Formula  Space group  Case  Functional  Result
triclinic ordered In0.5Ga0.125Al0.375Sb  P1  -  PBEsol  unit-cell parameter a 4.477 angstrom; lattice parameter b 7.743 angstrom; lattice parameter c 15.49 angstrom
Ni7Sn  Fm-3m  Co substituting for Ni (next to 12 Ni), 1 in 28  PBEsol  unit-cell parameter a 7.158 angstrom; average distance from the dopant site to its 12 nearest neighbors 2.521 angstrom; relative change in volume per atom 0.023 %
Ti4SnC2P  P-6m2  -  r²SCAN  unit-cell parameter a 3.178 angstrom; lattice parameter c 12.57 angstrom; density 5.515 g/cm3; mean nearest-neighbour distance 2.295 angstrom; closest atom–atom distance 2.135 angstrom
trigonal ordered WS0.5Se1.5  P3m1  tungsten-site antimony (site 4 of 4), 1/12 substitution  r2SCAN+rVV10  unit-cell parameter a 3.304 angstrom; lattice parameter c 25.92 angstrom; average distance from the dopant site to its 6 nearest neighbors 2.707 angstrom; relative change in volume per atom 2.158 %